First-principles data

Task: estimate the transition-state theory on optB88-vdW//r2SCAN+rVV10 (no better than guessing on published processes) result for the initial uptake of MoO2Cl2 after the inhibitor CF3COOH (100 Pa; a full layer wherever it stays) on bare Mo(110) versus amorphous Si3N4 with 4.3 NH2 and 4.3 NH per nm² (precursor at 10 Pa) (remark: r2SCAN+rVV10 missed its lab check on sticking probabilities; first steps on ideal surfaces, not a film's selectivity; one patch of a glass that a learned potential made; the limits are for a further step that takes 1 s or no time; the slab has a lower form; this approach missed its lab check on selectivity; uptake on Mo(110) is rough; uptake on Si3N4 may be too high).
Answer: lower limit of log10 of the uptake rate on Mo(110) over that on Si3N4 (250 °C) 3.6, lower limit of log10 of the uptake rate on Mo(110) over that on Si3N4 (400 °C) -0.2, upper limit of log10 of the uptake rate on Mo(110) over that on Si3N4 (250 °C) 9.5 and upper limit of log10 of the uptake rate on Mo(110) over that on Si3N4 (400 °C) 8.5

Task: estimate the r²SCAN result for near-interface W_In plus H in an a-HfO2/a-In3GaZn2O8 stack (3.0 Å from interface 1 on the amorphous In3GaZn2O8 side) (remark: one site in one model; one charge is only metastable; the glass itself may hold the carrier; the passivant doesn't stay bonded at the defect; the same calculation in HSE06 missed its lab check).
Answer: transition level above valence band of amorphous In3GaZn2O8 (+4/+3) 1.49 eV, transition level above valence band of amorphous In3GaZn2O8 (+3/+2) 1.57 eV and transition level above valence band of amorphous In3GaZn2O8 (+3/+1) 1.54 eV

Q: What does scalar-relativistic r2SCAN give for an isolated neutral Ru–Ba atom pair (lowest state identified, spin-unrestricted SCF) (remark: spin-contaminated, so the true ground state's may differ)?
A: The net number of unpaired spins (0.7 Å apart) is 0.00 and the net number of unpaired spins (0.9 Å apart) is 0.00.

Task: estimate the ωB97M-V/SMD//B3LYP-D4 result for the aqueous cleavage of the Si-Si bond of Si(OH)-Si under the dimer of a nine-atom cage cut from Si(100) and capped with H (a cluster model of silicon) by F⁻ (3 further explicit waters, etchant at 1 mol/L, associative path) (remark: this method missed its lab check).
Answer: gas-phase electronic part of the Gibbs energy barrier at 25 °C -111.9 kJ/mol, continuum solvation part of the Gibbs energy barrier at 25 °C 107.7 kJ/mol, zero-point part of the Gibbs energy barrier at 25 °C -4.5 kJ/mol, thermal enthalpy part of the Gibbs energy barrier at 25 °C -1.4 kJ/mol and entropic (-TΔS) part of the Gibbs energy barrier at 25 °C 58.8 kJ/mol

Task: estimate the harmonic transition-state theory on rev-vdW-DF2 result for the step in which adsorbed CH3CH2C(C)O and adsorbed O react to give adsorbed CH3CHC(C)O and adsorbed OH on Mo(321) (remark: this method missed its lab check on barriers).
Answer: log10 of the forward rate constant in s⁻¹ (200 °C, per site at unit coverages) 0.4, log10 of the forward rate constant in s⁻¹ (300 °C, per site at unit coverages) 2.6, log10 of the forward rate constant in s⁻¹ (400 °C, per site at unit coverages) 4.1 and log10 of the backward rate constant in s⁻¹ (300 °C, per site at unit coverages) 7.3

Task: estimate the transition-state theory on ωB97M-V//r2SCAN+rVV10 result for the reaction N-H* + PH2(tBu) → N-PH2* + isobutane (PH2(tBu) = (tert-butyl)phosphine) on amorphous Si2N2O with surface coverages of 1.7 nm⁻² for NH2, 3.4 nm⁻² for OH and 3.4 nm⁻² for NH (1.18 nm² supercell, gas pressure 10 Pa) (remark: r2SCAN+rVV10 missed its lab check on sticking probabilities; its edge-sharing tetrahedra may be unusually reactive; one patch of a glass that a learned potential made; the slab has a lower form; with estimated vibrations).
Answer: log10 of the net rate per site in s⁻¹, ignoring competing reactions (150 °C) -34.2, log10 of the net rate per site in s⁻¹, ignoring competing reactions (250 °C) -27.8, log10 of the net rate per site in s⁻¹, ignoring competing reactions (350 °C) -23.4 and log10 of the net rate per site in s⁻¹, ignoring competing reactions (450 °C) -20.2

Task: estimate the r2SCAN-D4//ωB97X-D3(BJ) result for the gas-phase dissociative ionization e⁻ + IrCp(C2H4)2 → Ir(C2H4)2 + Cp⁺ + 2 e⁻ (remark: not checked against measurements).
Answer: thermochemical threshold energy at 0 K 11.77 eV

Task: estimate the ωB97M-V//r2SCAN+rVV10 result for the reaction Ga* + AlCl3(g) → [1 Al in Ga's place]* + GaCl3(g) at a top Ga atom (originally bonded to 3 O) on bare β-Ga2O3(010) (1.37 nm² cell) (remark: not checked against measurements; the surface is metastable, as it has a lower form).
Answer: reaction energy of the conversion -1.15 eV

Task: estimate the PBE0-D3(BJ)//ωB97X-D3(BJ) result for the gas-phase dissociative ionization e⁻ + Ni(CO)(PF3) → Ni(CO)⁺ + PF3 + 2 e⁻ (remark: not checked against measurements).
Answer: thermochemical threshold energy at 0 K 8.97 eV

Task: estimate the B3LYP-D4/C-PCM result for the second transition state in the aqueous cleavage of the Si-H bond of SiH(SiH3)2-H (a cluster model of silicon) by OH⁻ (6 further explicit waters, etchant at 1 mol/L, associative path; at this point: Si-H breaks and H transfer).
Answer: Si-H distance (bond to the leaving group) 2.079 Å and magnitude of the imaginary frequency 757 cm-1

Task: estimate the transition-state theory on ωB97M-V//r2SCAN+rVV10 result for the reaction Si-H* + aniline → Si-NHPh* + H2 on (101)-oriented α-cristobalite SiO2 with surface Si–H species at an areal density of 4.9 nm⁻² (1.63 nm² supercell, gas pressure 10 Pa) (remark: not checked against measurements).
Answer: log10 of the rate constant of desorption of the gaseous product in s⁻¹ (250 °C) 12.0

Q: What does rev-vdW-DF2 on r2SCAN+rVV10 geometries give for one Hf atom on a free-standing octahedral (1T) ZrS2 monolayer missing one S atom from the upper face and a nearest S atom from the lower face (remark: the same calculation in r2SCAN+rVV10 missed its lab check; includes a lasting relaxation of the sheet; the empty opening is metastable; a lower state that displaces an atom of the sheet isn't counted; a site away from the opening is lower)?
A: The binding energy (at its deepest site, against the free atom, positive if bound) is 5.69 eV and the energy relative to an adatom on the pristine sheet (at its deepest site) is -0.09 eV.

Q: What does RPBE//rev-vdW-DF2 give for the reaction SiN(CH3)2* + H* → HN(CH3)2* + Si* on Si-terminated C49-TiSi2(021) (axes a < c < b) (remark: the saddle is only one stage's, and another may be higher; DFT didn't follow the whole path)?
A: The activation barrier from the separately adsorbed reactants is 1.12 eV.

Q: What does RPBE//rev-vdW-DF2 give for the elementary step Ta(NH)F5* → Ta(HF)NF4* on the N termination of ε-TaN(10-11) (remark: a lower path, on which other bonds change too, may exist; the barrier may be far too high, as the path may not begin at the reactant's lowest pose; only an estimate, as no saddle converged)?
A: The activation barrier from the adsorbed reactant is 1.78 eV.

Q: What does PBE0-D3(BJ)/SMD//B3LYP-D4 give for the aqueous cleavage of the Si-N bond of Si(OSi(OH)3)(OH)2-NHSiH3 (a cluster model of nitride with silica on it) by OH⁻ (3 added explicit waters, c(etchant) = 1 mol/L, along the associative path) (remark: this method missed its lab check; ωB97M-V's Si-N barriers are far below those from measured etch rates)?
A: The Gibbs energy barrier at 25 °C (largest rise from the reactants or any minimum reached first) is 59.9 kJ/mol and the log10 of the Eyring rate per bond in s⁻¹ (25 °C, 1 mol/L of etchant) is 2.3.

Task: estimate the rev-vdW-DF2 on r2SCAN+rVV10 geometries result for one Kr atom in amorphous HfSiO4 (at one cell's lowest site, centred 2.97 Å from the nearest atom of the undisturbed glass, closest contact Kr to O 3.08 Å) (remark: not checked against measurements; a learned potential made the glass).
Answer: solution energy (from the free gas, negative if bound) -0.12 eV

Task: estimate the B2GP-PLYP-D3(BJ)//ωB97X-D3(BJ) result for dissociative electron attachment to gas-phase OsOCl3 yielding O⁻ and OsCl3 (remark: not checked against measurements).
Answer: thermochemical threshold energy at 0 K 4.05 eV

Task: estimate the transition-state theory on RPBE//r2SCAN+rVV10 result for the reaction SiH2Cl2(g) → SiHCl2* + H* (dissociative adsorption) at two neighbouring rebonded atoms at a step's foot (bare Si and bare Si) on 2×1-reconstructed Si(001) with rebonded SB steps, otherwise H-terminated (in-plane supercell area 4.73 nm²) (remark: r2SCAN+rVV10 missed its lab check on barriers; a barrierless path may exist).
Answer: log10 of the rate of crossing the barrier in s⁻¹ (from the gas at 1 Torr, per free site, 400 °C) 0.3, log10 of the rate of crossing the barrier in s⁻¹ (from the gas at 1 Torr, per free site, 600 °C) 0.7, log10 of the rate of crossing the barrier in s⁻¹ (from the gas at 1 Torr, per free site, 800 °C) 1.1 and log10 of the rate of crossing the barrier in s⁻¹ (from the gas at 1 Torr, per free site, 1000 °C) 1.3

Task: estimate the r2SCAN + Landauer transport result for a CsCl-type NiAl bicrystal with Cl-for-Ni substitution at its Σ5 (210)[001] symmetric tilt boundary (solute coverage 2.73 atoms/nm²) (remark: this method missed its lab check on pure metals' clean boundaries; the solute changed the boundary's structure; may not be converged).
Answer: specific resistance added to the clean boundary's 0.458 fΩ m², specific resistance 1.28 fΩ m², mean electron reflection probability 56.5 % and Landauer conductance per area 0.4428 ×10¹⁵ S/m²

Q: What does r2SCAN+rVV10 give for a shorted capacitor of polar (Pca21) Hf0.5Zr0.5O2 (001) between CoAl(110) electrodes (8 cation planes thick, ordered alloy, CsCl-type CoAl strained to fit the film, abrupt single-domain model, polarization counted from cubic fluorite) (remark: the same calculation in HSE06 missed its lab check; the electrode is strained by up to 6.9%; sensitive to spin)?
A: The electron barrier (interface that the polarization points away from) is 1.39 eV, the electron barrier (interface that the polarization points toward) is 2.23 eV, the hole barrier (interface that the polarization points away from) is 3.25 eV and the hole barrier (interface that the polarization points toward) is 2.40 eV.

Q: What does a collision-limit estimate on ωB97M(2)//PBE0-D3(BJ) give for the gas-phase reaction InH3(CO) → InH3 + CO (remark: not checked against measurements; at the collision or kT/h limit)?
A: The log10 of an upper bound on the high-pressure rate constant in s⁻¹ (300 °C) is 13.1.

Q: What does r2SCAN+rVV10 give for an (010)-oriented 180° domain boundary in polar orthorhombic Zr0.75Hf0.25O2, space group Pca2_1 (with the tetragonal pattern kept and the polar layers shifted by half a cell, cations ordered with one Hf in each 12-atom cell) (remark: not checked against measurements; the cell's two walls differ)?
A: The wall energy is 309.8 mJ/m², the barrier for the whole wall to move one step (with oxygen staying in its cation tetrahedron) is 68.3 mJ/m² and the field that removes the barrier for the whole wall to move at 0 K (with oxygen staying in its cation tetrahedron) is 3.4 MV/cm.

Task: estimate the ωB97X-D3(BJ) result for gaseous (CH2SiH2)2⁺ (doublet, cation of: 1,3-disilacyclobutane).
Answer: zero-point energy 2.330 eV

Task: estimate the r2SCAN+rVV10 on rev-vdW-DF2 geometries result for an ordered monolayer of the phosphonic acid C8H19O3P (R-PO(OH)2 → RPO3* + H2, R = octyl) on Au(111) (clean surface) (surface density 3.92 molecules per nm², 2 in each cell) (remark: this kind of calculation missed its lab check; such changes were mostly too negative; without the herringbone reconstruction).
Answer: change in work function on coating 0.29 eV

Task: estimate the r²SCAN result for the Al_Hf substitutional defect in the W(110)/m-HfO2(010)/W(110) heterostructure (monoclinic HfO2 region, 10.5 Å away from the last atomic plane of the electrode at interface 1, bonded to 7×O, 9.4×10¹³ cm⁻²) (remark: one site in one model; not checked against measurements).
Answer: formation energy at the electrode's Fermi level (against fcc Al and hcp Hf) 2.21 eV

Q: What does HSE give for Sr and Sn co-doped wurtzite AlN (4.17% and 4.17% of cation sites, respectively) (σ = 0, monodomain, single SQS configuration, Al44Sr2Sn2N48) (remark: the same calculation in r2SCAN+rVV10 missed its lab check)?
A: The piezoelectric constant d33 is 6.1 pm/V, the piezoelectric constant d31 is -2.5 pm/V, the piezoelectric constant d15 is -3.4 pm/V and the piezoelectric constant d33,f of a clamped film (along c) is 4.53 pm/V.

Q: What does ωB97M-V without VV10//ωB97X-D3(BJ) give for gaseous AlCl2(OtBu) (name: (tert-butoxo)dichloroaluminium)?
A: The dipole moment is 2.29 D.

Q: What does PBEsol ΔSCF on r2SCAN+rVV10 geometries give for a Mo atom (bonded to O and 4 Cl, and to Cu of the surface) of intact adsorbed MoOCl4 on adsorbate-free Cu (111) facet (surface coverage 1.14 nm⁻²) (remark: its lab check passed, but had no case like this; its calibration, in a metal, may not carry over; at best metastable, as a reacted form is lower; less sure for a transition metal in a compound)?
A: The core-level Mo 3d5/2 binding energy (from the Fermi level, calibrated to one measured line) is 229.35 eV.

Q: What does DFT-LDA give for Sr-doped monoclinic HfO2 (P21/c) with Sr on 3.12% of cation sites and charge-compensating vacancies on 1.56% of O sites (in-plane lattice fixed to the polar phase's (111) plane at -1% biaxial strain, most stable orientation of this phase, one Hf31SrO63 special quasirandom structure) (remark: not checked against measurements; the monoclinic phase is strongly distorted)?
A: The mean static permittivity (at fixed strain) is 22.0, the static permittivity normal to the film (at fixed strain, with its long axis at about 55° to the film's normal, its twofold axis at about 55° to the film's normal and the normal within its acute angle) is 20.8, the mean optical permittivity is 4.92, the lowest principal static permittivity (at fixed strain) is 15.8, the middle principal static permittivity (at fixed strain) is 21.2 and the highest principal static permittivity (at fixed strain) is 28.9.

Q: What does ωB97M-V/SMD//B3LYP-D4 give for the wet chemical oxidation of the Ge-Si bond in SiGe (cluster model Ge(SiH3)(OH)2-SiH3) by aqueous HOCl (multistep oxidation in 1 M etchant with 3 extra explicit solvent waters) (remark: this method missed its lab check; in ωB97M-V/SMD it lies below a neighboring minimum, so is no barrier from that side)?
A: The Gibbs energy of the second transition state relative to the separated reactants (H transfer, 25 °C) is 38.3 kJ/mol.

Task: estimate the unimolecular rate theory on PBE0-D3(BJ) result for gaseous Ni(dmap)2 (10 Pa in 100 Pa of N2, dmap: 1-dimethylamino-2-propoxide) (remark: the same calculation in ωB97M-V missed its lab check on main-group rates; faster routes may be missing; the fastest channel needs a change of spin, so may be far slower; a ground state's spin is unsure).
Answer: log10 of the total one-step unimolecular decomposition rate in s⁻¹ (100 °C) -8.0, log10 of the total one-step unimolecular decomposition rate in s⁻¹ (200 °C) -3.3, log10 of the total one-step unimolecular decomposition rate in s⁻¹ (300 °C) -0.3, log10 of the total one-step unimolecular decomposition rate in s⁻¹ (400 °C) 1.8 and temperature at which the total one-step unimolecular decomposition rate reaches 0.01 s⁻¹ 240 °C

Q: What does r2SCAN+rVV10//rev-vdW-DF2 give for the reaction PF2* → PF* + F* on Ni/Si-terminated NiSi(010) (axes b < a < c) (remark: not checked against measurements)?
A: The reaction energy (each species adsorbed separately) is -1.51 eV.